Compound & Symmetry & Theory & CBM effective mass [mₑ] \\
\hline
CaZnSSe & P6$_3$mc & r2SCAN & 0.18 \\